Simulation summary

With LDA, we obtain for a (100) slab of SnHfO4 (space group Cmmm, orthorhombic) (6.8 Å film) an electron affinity χ of 6.25 eV.